1. rutile titania, at 7.5 GPa: GGA-PBEsol enthalpy relative to the P21/c phase 33.25 meV per atom